Simulation summary

Calculations on Ni(acac)2 adsorbed on Al-terminated Ni2Al3(10-11) (acac: acetylacetonate) with optB88-vdW//rev-vdW-DF2 (remark: the same calculation in rev-vdW-DF2 missed its lab check on binding energies) yield an adsorption Gibbs free energy ΔG_ads(T, p) at T = 200 °C and p = 10 Pa, harmonic approximation of -4.31 eV, an adsorption Gibbs free energy ΔG_ads(T, p) at T = 300 °C and p = 10 Pa, harmonic approximation of -4.00 eV and an adsorption Gibbs free energy ΔG_ads(T, p) at T = 400 °C and p = 10 Pa, harmonic approximation of -3.69 eV.

With RPBE//rev-vdW-DF2, we obtain for HfI4* on Si-terminated HfSi(210) (cell axes b < c < a) (remark: the same calculation in rev-vdW-DF2 missed its lab check on binding energies) an adsorption Gibbs free energy ΔG_ads(T, p) at T = 200 °C and p = 10 Pa, harmonic approximation of -0.04 eV, an adsorption Gibbs free energy ΔG_ads(T, p) at T = 300 °C and p = 10 Pa, harmonic approximation of 0.24 eV and an adsorption Gibbs free energy ΔG_ads(T, p) at T = 400 °C and p = 10 Pa, harmonic approximation of 0.52 eV.

With optB88-vdW//rev-vdW-DF2, we obtain for CH3C(CH2)OH adsorbed on Al/Cu-terminated η2-CuAl(001) (axes b < c < a) (remark: the same calculation in rev-vdW-DF2 missed its lab check on binding energies) an adsorption Gibbs free energy ΔG_ads(T, p) at T = 200 °C and p = 10 Pa, harmonic approximation of -0.50 eV, an adsorption Gibbs free energy ΔG_ads(T, p) at T = 300 °C and p = 10 Pa, harmonic approximation of -0.22 eV and an adsorption Gibbs free energy ΔG_ads(T, p) at T = 400 °C and p = 10 Pa, harmonic approximation of 0.06 eV.

Calculations on Al(EtCp)(CH3)2 adsorbed on Al-terminated NiAl(100) with RPBE//rev-vdW-DF2 (remark: the same calculation in rev-vdW-DF2 missed its lab check on binding energies; an adsorbate's ring lies on the surface, and has nearly left its metal) yield an adsorption Gibbs free energy ΔG_ads(T, p) at T = 200 °C and p = 10 Pa, harmonic approximation of 0.53 eV, an adsorption Gibbs free energy ΔG_ads(T, p) at T = 300 °C and p = 10 Pa, harmonic approximation of 0.87 eV and an adsorption Gibbs free energy ΔG_ads(T, p) at T = 400 °C and p = 10 Pa, harmonic approximation of 1.21 eV.

With r²SCAN+rVV10//rev-vdW-DF2, we obtain for Al(CH3)2Cp adsorbed on Al/Ru-terminated RuAl(110) (remark: the same calculation in rev-vdW-DF2 missed its lab check on binding energies; an adsorbate's ring lies on the surface, and has nearly left its metal; some starts fell apart, so it may be short-lived; the slab's lower magnetic state isn't used) an adsorption Gibbs free energy ΔG_ads(T, p) at T = 200 °C and p = 10 Pa, harmonic approximation of -1.87 eV, an adsorption Gibbs free energy ΔG_ads(T, p) at T = 300 °C and p = 10 Pa, harmonic approximation of -1.53 eV and an adsorption Gibbs free energy ΔG_ads(T, p) at T = 400 °C and p = 10 Pa, harmonic approximation of -1.20 eV.

With r²SCAN+rVV10//rev-vdW-DF2, we obtain for CH3F on Si-terminated Mo5Si3(110) (remark: the same calculation in rev-vdW-DF2 missed its lab check on binding energies) an adsorption Gibbs free energy ΔG_ads(T, p) at T = 200 °C and p = 10 Pa, harmonic approximation of 0.70 eV, an adsorption Gibbs free energy ΔG_ads(T, p) at T = 300 °C and p = 10 Pa, harmonic approximation of 0.89 eV and an adsorption Gibbs free energy ΔG_ads(T, p) at T = 400 °C and p = 10 Pa, harmonic approximation of 1.07 eV.

Calculations on AlCl on Rh(100) with optB88-vdW//rev-vdW-DF2 (remark: the same calculation in rev-vdW-DF2 missed its lab check on binding energies) yield an adsorption Gibbs free energy ΔG_ads(T, p) at T = 200 °C and p = 10 Pa, harmonic approximation of -2.54 eV, an adsorption Gibbs free energy ΔG_ads(T, p) at T = 300 °C and p = 10 Pa, harmonic approximation of -2.30 eV and an adsorption Gibbs free energy ΔG_ads(T, p) at T = 400 °C and p = 10 Pa, harmonic approximation of -2.07 eV.

Calculations on adsorbed Al(CH3O)I2 on the Al-terminated ZrAl3(110) slab in the D0₂₃ structure with r²SCAN+rVV10//rev-vdW-DF2 (remark: the same calculation in rev-vdW-DF2 missed its lab check on binding energies) yield an adsorption Gibbs free energy ΔG_ads(T, p) at T = 200 °C and p = 10 Pa, harmonic approximation of -1.74 eV, an adsorption Gibbs free energy ΔG_ads(T, p) at T = 300 °C and p = 10 Pa, harmonic approximation of -1.45 eV and an adsorption Gibbs free energy ΔG_ads(T, p) at T = 400 °C and p = 10 Pa, harmonic approximation of -1.16 eV.

With rev-vdW-DF2, we obtain for adsorbed SiI3N(CH3)2 on Si–Ti-terminated C54-TiSi2(131) (lattice constants ordered a < b < c) (remark: this method missed its lab check on binding energies; an adsorbed state has a lower form, perhaps behind a barrier; some starts fell apart, so it may be short-lived) an adsorption Gibbs free energy ΔG_ads(T, p) at T = 200 °C and p = 10 Pa, harmonic approximation of -0.39 eV, an adsorption Gibbs free energy ΔG_ads(T, p) at T = 300 °C and p = 10 Pa, harmonic approximation of -0.11 eV and an adsorption Gibbs free energy ΔG_ads(T, p) at T = 400 °C and p = 10 Pa, harmonic approximation of 0.17 eV.

Calculations on CH3CHCH2 on Ir(100) with RPBE//rev-vdW-DF2 (remark: the same calculation in rev-vdW-DF2 missed its lab check on binding energies) yield an adsorption Gibbs free energy ΔG_ads(T, p) at T = 200 °C and p = 10 Pa, harmonic approximation of 0.61 eV, an adsorption Gibbs free energy ΔG_ads(T, p) at T = 300 °C and p = 10 Pa, harmonic approximation of 0.88 eV and an adsorption Gibbs free energy ΔG_ads(T, p) at T = 400 °C and p = 10 Pa, harmonic approximation of 1.14 eV.

With r²SCAN+rVV10//rev-vdW-DF2, we obtain for adsorbed HI on θ-CuAl2(101) with mixed Al/Cu termination (remark: the same calculation in rev-vdW-DF2 missed its lab check on binding energies; some starts fell apart, so it may be short-lived) an adsorption Gibbs free energy ΔG_ads(T, p) at T = 200 °C and p = 10 Pa, harmonic approximation of 0.74 eV, an adsorption Gibbs free energy ΔG_ads(T, p) at T = 300 °C and p = 10 Pa, harmonic approximation of 0.95 eV and an adsorption Gibbs free energy ΔG_ads(T, p) at T = 400 °C and p = 10 Pa, harmonic approximation of 1.15 eV.